DFT results

| Formula | Space group | Case | Functional | Result |
|---|---|---|---|---|
| HfSi2GeO8 | P2/m, monoclinic | - | r2SCAN | calculated Eg 2.49 eV |
| Ti2TaNbCo8 | R3m, rhombohedral | P = 5 GPa | PBEsol | lattice constant a 4.645 Å; cell length c 22.74 Å; density ρ 9.860 g/cm3; average distance from each atom to its closest neighbor 2.426 Å; shortest Co nearest-neighbour distance 2.303 Å; maximum first-shell bond length around cobalt 2.798 Å |